First-principles data

4H-carborundum (P6_3mc), copper incorporated on the silicon sublattice, 4H host, spin-1/2 defect on the hexagonal silicon lattice site, net charge -2 by PBEsol (remark: rough, as its electronic state depends on the k-points; sensitive to a small gap between the defect's levels) → stretching force constant between Cu and C (the 3 nearest C) 5.6 eV/Å², stretching force constant between Cu and C (the 4th nearest C) 5.3 eV/Å²